Simulation summary

According to r2SCAN+rVV10, Ra₄CaCl₁₀ in I4/m has a heat of formation of -2.89 eV atom⁻¹.